Simulation summary

(001) LaGa3 surface [C2/m], 20.8 Å slab by PET-OMAD-S (machine-learned potential) -> E_surf 0.7 J/m2
(001) Ti2GeO6 surface [P42/mnm], 8.8 Å slab by DFT-r2SCAN -> E_surf 1.9 J/m2
HfPdCu [I4mm], (110) surface, 7.1 Å film by HISS (remark: doubtful: it includes the strain energy of another functional's geometry) -> E_surf 1.8 J/m2
(11-20) ordered AlP0.5As0.5 surface [R-3m], 9.0 Å slab by r2SCAN+D4 -> E_surf 0.9 J/m2